Simulation summary

At the SevenNet-0 (machine-learned potential) level, NaLaHfTiO6 [F-43m] shows a volume per atom of 13 Å3/atom.